Calculated properties

rearranged form of amorphous InGaZnO4 with OH, then modified (added HCl: 0.9 per nm²), recoil ejection of InCl from the surface, kick along the outward normal to the group InCl as a whole, which has 5 In-O bonds to the surface and whose In lies 1.94 Å below the highest atom, 1.16 nm² cell at 0 K, one trajectory after a recoil of 10.08 eV, the departing fragment being the kicked atoms with any ligands that hung on them, less any that have broken away by r2SCAN molecular dynamics (remark: may be off, as the trajectory didn't conserve energy well; a learned potential made the glass) -> force pulling the departing fragment back (at 176.8 fs) 1.21 eV/Å, force pulling the departing fragment back (at 233.8 fs) 0.22 eV/Å, force pulling the departing fragment back (at 285.92 fs) 0.65 eV/Å, force pulling the departing fragment back (at 342.76 fs) 0.80 eV/Å
breaking of the Si–H bond in SiH(OH)₂-H by aqueous HF₂⁻, 1 M etchant, 3 more waters treated explicitly, associative channel by PBE0-D3(BJ)/SMD//B3LYP-D4 (remark: this method missed its lab check) -> Gibbs energy barrier at 25 °C (largest rise from the reactants or any minimum reached first) 49.6 kJ/mol, log10 of the Eyring rate per bond in s⁻¹ (25 °C, 1 mol/L of etchant) 4.1
HfZrO4 (Pc), Al on Zr's site next to Ga on Hf's site, polar orthorhombic phase, Hf and Zr in alternate (001) planes, charge -1, spin 1/2, about C1 symmetry, nucleus: Hf with 7 O at 2.02 to 2.27 Å, 3.23 Å from the atom with the most spin by HSE06 (remark: this charge is never the stable one) -> net spin on the atom (in its Voronoi cell) -0.002 electrons, net d spin on the atom (in its PAW sphere) -0.002 electrons
CH₃CH(CH₃)OH* → CH₃C(CH₃)OH* + H* on Ir(111) with 1.9 hfac ligands per nm² preadsorbed, 1.61 nm² cell, hfac: hexafluoroacetylacetonate by harmonic transition-state theory on RPBE//rev-vdW-DF2 (remark: the barrier may be too low, as DFT didn't follow the whole path; any barrier to entering the layer is left out; may be too fast, as any rise to the separated fragments isn't counted) -> log10 of the reaction probability per collision from the gas (300 °C, if the layer doesn't block it) -12.0
a-InGaZnO (In:Ga:Zn = 2:1:3), In atom (bonded to 5 O at 2.09 to 2.22 Å), quenched sample no. 3, free of defects by HSE06 on r2SCAN geometries (remark: such values missed their lab check, which had only other elements; a learned potential made the glass) -> quadrupole coupling C_Q of ¹¹⁵In 72 MHz
pristine aluminum (111) substrate, C atom (in C5O5W; bonded to O and W; one of 5 alike) of the adsorbed product of the step W(CO)6 → W(CO)5* + CO*, coverage = 0.91/nm2 by r2SCAN on r2SCAN+rVV10 geometries (remark: the product may have lower forms) -> Bader charge of C (ground state) 0.74 e, Bader charge of C (with the core hole, counting its charge) 0.09 e, adsorbate's gain of Bader electrons with the core hole (which overstates the charge transfer) 0.95
non-crystalline In-Zn oxide of metal composition In:Zn = 5:1, O atom (bonded to 3 In; 3.85 Å from the defect) at interstitial H (charge +1; as a hydroxyl; nearest metals Zn at 2.5 Å, In at 2.6 Å, In at 2.7 Å, In at 2.9 Å and In at 3.1 Å) by HSE06 on r2SCAN geometries (remark: such values missed their lab check; a learned potential made the glass) -> quadrupole coupling C_Q of ¹⁷O 2.51 MHz
the gas-phase silylation Ir(acac)(cod) + SiHCl3 → Ir(SiCl3)(cod) + Hacac, Hacac: acetylacetone (enol), acac: acetylacetonate, cod: 1,5-cyclooctadiene by ωB97X-D3(BJ) (remark: an atom bridges the metal and another atom in the product) -> reaction entropy at 298 K and 1 bar 35.1 J/(mol K), zero-point contribution to the reaction enthalpy 1.9 kJ/mol
gaseous SnCl4(NH3), name: amminetetrachlorotin by G0W0@ωB97X-D3(BJ)//ωB97X-D3(BJ) -> binding energy of occupied level 1 (counted from the highest, with levels of like energy grouped) 11.3 eV
Si–N bond-breaking step in the wet etching of SiCN (modeled by the Si(CH₃)(NH₂)₂-NHSiH₃ cluster) by aqueous HO₂⁻ with retention of the etchant's O–O bond, 1 M etchant, 3 more waters treated explicitly, associative channel by r2SCAN-D4/SMD//B3LYP-D4 (remark: this method missed its lab check; the change with temperature is unreliable; ωB97M-V's Si-N barriers are far below those from measured etch rates) -> log10 of the Eyring rate per bond in s⁻¹ (80 °C, 1 mol/L of etchant) 2.5
β-Ga2O3 (C2/m) with Lu on 1.67% of the Ga sites (6.3×10²⁰ cm⁻³), periodic array of neutral dopants, site beside 6 O, at the undoped r2SCAN lattice, no spin-orbit coupling by TASK on r2SCAN geometries (remark: not checked against measurements) -> number of free carriers per dopant in the host's bands 0.00
bond scission in RuCl₂(CO)₃* to give RuCl₂(CO)₂* and CO* on Ru(0001) with a pre-existing NH adlayer of density 7.9 nm⁻², supercell area of 1.02 nm² by rev-vdW-DF2 (remark: this method missed its lab check on clean surfaces' barriers; the layer rearranges into a higher form than its reference, and a lower one may exist; the barrier may be too high, as the path starts above the reactants' lowest state) -> activation barrier from the adsorbed reactant 0.39 eV
amorphous In-Zn oxide (In:Zn = 1:5), O atom (bonded to 4 Zn; 3.23 Å from the defect) at an O vacancy holding one H (charge -1; as H on metal; the missing O was bonded to 1 In and 3 Zn; nearest metals Zn at 1.9 Å, Zn at 2.0 Å, Zn at 2.1 Å, In at 2.6 Å and Zn at 3.1 Å) by r2SCAN (remark: such values missed their lab check; a learned potential made the glass; metals trap two of the electrons, and in HSE06 such forms are almost never as stable as charge +1) -> quadrupole coupling C_Q of ¹⁷O 3.03 MHz, field-gradient asymmetry η 0.34
wet-etch cleavage of the Ge–O bond of Ge(GeH₃)₂(OH)–OGeH₃ (Ge native-oxide cluster model) by HF₂⁻(aq), 1 M etchant, 3 more waters treated explicitly, associative channel by ωB97M-V/SMD//B3LYP-D4 (remark: this method missed its lab check) -> Gibbs energy barrier at 25 °C (largest rise from the reactants or any minimum reached first) 41.7 kJ/mol, log10 of the Eyring rate per bond in s⁻¹ (25 °C, 1 mol/L of etchant) 5.5, log10 of the second-order Eyring rate constant per bond in L mol⁻¹ s⁻¹ (25 °C, dilute limit) 5.5
monoclinic HfO₂, W–Al defect pair (W_{Hf}–Al_{Hf}), charge -2, spin 3/2, about C1 symmetry, nucleus: O with 3 Hf at 2.14 to 2.27 Å and 1 W at 2.20 Å, 2.2 Å from the atom with the most spin by HSE06 -> net p spin on the atom (in its PAW sphere) 0.020 electrons
substitutional Ga on the As site near the interface of HfO₂ on GaAs(110), 3.1 Å from interface 1 toward the GaAs bulk, top (110) GaAs/HfO₂ boundary, bonds to 4 Ga by r2SCAN (remark: one site in one model; shallow levels aren't counted) -> stable charge with the Fermi level at the VBM of GaAs 0.00 e, stable charge with the Fermi level at the CBM of GaAs -2 e